{"formula": "MgSiN", "sg": "P-3m1, no. 164", "xc": "DFT-HSE06", "calculated bandgap energy [eV]": 0.00}